Calculated properties

(2×1)-reconstructed Si(100) carrying one F on every dimer atom, etch step F(g) → F (on its neighbour Si), with the surface's Si-Si parted (the first reaction of F• near the Si-Si back bond of (*Ge)(*Si)SiF2; once the site has reacted with 1 F2; Ge in place of one of the site's Si neighbours), A = 1.18 nm² per surface cell; r2SCAN+rVV10; ΔE_ZPE for the reaction, from isolated reactants to product: 0.04 eV